Simulation summary

## interstitial H near the interface of monoclinic ZrO2(001) on amorphous SiO2, 0.9 Å into the amorphous SiO2 from interface 1, bonded to 1 O at charge +1, bonded to 1 Si at charge -1, Fermi level at the VBM of monoclinic ZrO2, against H2 molecules
HSE06 hybrid DFT results
remark: one site in one model; includes a wider rearrangement of the stack; not checked against measurements
ΔEf, charge state -1: 4.57 eV